Crystal, System, Method, Remark, "Highest energy on the proposed pathway, relative to the vapour-phase reactant [eV]"
elementary step ZnI₂* + * → ZnI* + I* on Mo(110), -, r2SCAN+rVV10//rev-vdW-DF2, "the same calculation in rev-vdW-DF2 missed its lab check; the barrier may be far too high, as the path may not begin at the reactant's lowest pose; the path may not begin at the reactant's pose; no saddle, as the path falls straight to the products", -3.28
the reaction Al(C2H5)3* → Al(C2H5)2* + C2H5* on Al/Ni-terminated NiAl(110) precovered with 12.8 Al per nm², 0.94 nm² cell, RPBE//rev-vdW-DF2, "no saddle, as the path falls straight to the products", -0.22